a free-standing (011) film of 8 cation layers cut from polar orthorhombic (Pca21) ZrO2, polar axis c, with 4 H2O taken up on each face and 1 × (H⁺ taken off on the positive face and H⁺ added on the negative face) per 38 Å² cell
functional: r2SCAN+rVV10
remark: not checked against measurements
surface stress σs parallel to the 5.27 Å side of the cell (+ tensile, − compressive): -0.86 N/m
surface stress σs perpendicular to the 5.27 Å cell vector (negative if compressive): 0.51 N/m
shear surface stress abs(f12) (axis 1 along the 5.27 Å lattice vector): 0.19 N/m